First-principles data

* Si2TaTi in Immm: DFT (PBE) unit-cell edge length a 3.577 Å, lattice constant b 4.551 Å, unit-cell edge length c 7.526 Å, density ρ 7.724 g/cm³, ⟨d_NN⟩ 2.583 Å, minimum nearest-neighbour distance 2.570 Å
* Ge2Si2TiW(110) slab in F222, d_slab = 4.1 Å: DFT-LDA work function 4.28 eV
* Hf3Ge3N8 in Imm2, C substituting for N (next to 2 Ge and 2 Hf), 1 in 16: r2SCAN+D3(BJ) calculated largest eigenvalue gap in the neighborhood of the Fermi level 0.612 eV, calculated ε(lowest unoccupied) − ε(highest occupied) 0.612 eV
* GaAlN2 in P3m1, (11-20) surface, 7.9 Å film: DFT (r2SCAN) calculated minimum vertical band gap 2.595 eV
* tin monocarbide (SnC) in P3m1, (11-20) surface plane, d_slab = 7.2 Å: DFT (r2SCAN) surface energy σ 0.91 J/m^2
* WZ aluminium arsenide(10-10) slab, d_slab = 17.4 Å: DFT (PBE) calculated minimum vertical band gap 1.655 eV; vs measured: bulk AlAs (phase not stated): smallest direct gap 3.13 eV (4 K)
* SiGe in Cm, neutral Ge vacancy (site 5 of 6), 36-atom cell: DFT (PBE) calculated ε(lowest unoccupied) − ε(highest occupied) 0.000 eV
* Ge3Sn in P3m1, Al substituting for Ge (next to 1 Ge and 3 Sn), 1 in 27: SCAN (remark: doubtful: it includes the strain energy of another functional's geometry) substitutional energy 0.29 eV
* α-quartz SiO2 in P3121, neutral Si vacancy, 27-atom cell: DFT (PBEsol) total spin moment m_s of the cell 4 μ_B, largest on-site spin moment 0.829 μ_B
* Ag2InSn in P2_1/m: DFT (PBEsol) minimum nearest-neighbour distance 2.874 Å
* palladous bromide (PdBr2) in C2/c, substitutional Te on the Br site, doped with 12.5% tellurium: DFT (PBEsol) calculated ε(lowest unoccupied) − ε(highest occupied) 0.000 eV
* TiSi2-type titanium digermanide(100) slab, d_slab = 11.2 Å: DFT (PBEsol) surface energy σ 1.78 J/m^2
* 1T-platinum(IV) selenide, neutral Se-site vacancy, 27-atom simulation cell: LAK electronic density of states near the Fermi level (within about 0.4 eV) 0.268 states/eV per atom
* ordered Na0.5Li0.5CrF4 in Immm: DFT (PBEsol) formation energy -2.69 eV per atom
* Bi2InSbTe6, sheet: HSE03 (remark: doubtful) VBM depth below vacuum 5.55 eV
* L10 NiPd: AM05 magnetic moment per atom 0.52 Bohr magnetons per atom